Calculated properties

## trigonal V₂AlF₉ (P3̄m1), Co_V center, 1 out of 6
DFT-r2SCAN results
remark: doubtful: the run may have ended in a false, metastable or unconverged electronic or spin state
average bond length at the dopant site (6 nearest neighbors): 1.988 angstrom

## tetragonal V₈Cr (I4/mmm), (101) surface, film thickness 5.6 Å
DFT-HSE06 results
remark: doubtful: it includes the strain energy of another functional's geometry
surface energy γ: 2.88 J/m^2

## rhombohedral La₂YSc (R3m), (112̄0) surface, film thickness 5.3 Å
r2SCAN+SOC results
remark: doubtful: it includes the strain energy of another functional's geometry
surface energy γ: 0.95 J/m^2

## monoclinic CaIrB (C2/m), (100) surface, film thickness 10.5 Å
DFT (LDA) results
work function: 3.83 eV

## hexagonal MoIr₆Rh (P6̄m2), neutral V_Ir center (site 2 of 2), 24-atom host supercell
DFT-r2SCAN results
DOS near EF (about ±0.4 eV): 0.935 states/eV per atom

## GeP (P-3m1), sheet, 2 layers
DFT (LDA) results
EA: 4.60 eV

## tetragonal HfAuAg (I4mm), neutral V_Au center, 27-atom cell, μi = μi(pure element)
DFT-PBEsol results
defect formation energy: 2.11 eV

## trigonal YTlGeBr₆ (P312), neutral Brᵢ center, 27-atom host supercell
DFT-PBEsol results
remark: doubtful
total spin magnetic moment of the cell: 0.500 μ_B
largest on-site spin moment: 0.106 μ_B

## Sc4C3 (I-43d)
r2SCAN+rVV10 results
calculated largest gap near EF: 0.538 eV
calculated electronic gap between occupied and empty levels: 0.538 eV

## trigonal BaZnS₂O₈ (P3̄), neutral V_S center, 36-atom host supercell
r2SCAN+D3(BJ)-ATM results
total spin magnetic moment of the cell: 6 μ_B
largest on-site spin moment: 1.406 μ_B

## monoclinic YBiO₄ (P2/c)
SevenNet-0+D3(BJ) (machine-learned potential) results
atomic volume: 13.5 Å3/atom

## Sc9Al3O2 (P-3m1)
DFT (LDA) results
DOS near EF (about ±0.4 eV): 0.858 states/eV per atom

## Cu2PSe4 (I-42m), (101) surface, 4.8 Å film
MS-B86bl results
DOS near EF (about ±0.2 eV): 0.629 states/eV per atom

## rhombohedral Sr₂RhGa (R3m)
DFT-PBEsol results
atomic volume: 31.7 Å3/atom

## trigonal ordered Cd₀.₂₅Hg₀.₅Zn₀.₂₅S (P3m1), (112̄0) surface, film thickness 4.0 Å
DFT-PBEsol results
EA: 3.96 eV

## hexagonal Y₃Ge₅ (P6̄2c), Lu_Y center, 1 out of 12
HSE03 results
DOS near EF (about ±0.4 eV): 0.259 states/eV per atom

## trigonal Ru₂BiO₆ (P3̄1m), neutral V_Ru center, 27-atom host supercell
DFT (LDA) results
DOS near EF (about ±0.4 eV): 0.653 states/eV per atom

## monoclinic BaPt₄Pd₈ (C2/m), neutral Arᵢ center, 26-atom host supercell
DFT-r2SCAN results
maximum change in position of a host atom: 0.469 angstrom

## TiAg2Al9 (P4/mmm)
DFT-HSE06 results
DOS near EF (about ±0.4 eV): 0.336 states/eV per atom

## Y2Ta2C3 (C2/m), (001) surface, 5.4 Å film
r2SCAN+D3(BJ) results
work function: 3.93 eV

## Sc2Ru3Ni (R-3m), Hf substituting for Sc, 1 in 8
DFT-r2SCAN results
substitutional energy: 0.11 eV

## CoSeBr (C2/m), sheet, 4 layers
rVV10 results
IP: 5.42 eV

## monoclinic CsZnAs (C2/m), (010) surface, film thickness 6.3 Å
TM results
remark: doubtful: it includes the strain energy of another functional's geometry
surface energy γ: 0.49 J/m^2

## tetragonal Nb₄VRu (P4/mmm), Cu_Ru center, 1 out of 4
DFT-r2SCAN results
lattice constant a: 3.208 angstrom
unit-cell edge length c: 9.607 angstrom
average bond length at the dopant site (8 nearest neighbors): 2.766 angstrom
ΔV/V (per-atom volumes): 0.011 %